DFT results

When hexagonal Mn2NiGaSn (P-6m2, No. 187) is calculated with DFT (r2SCAN), the V/N is 16.3 Å³ per atom.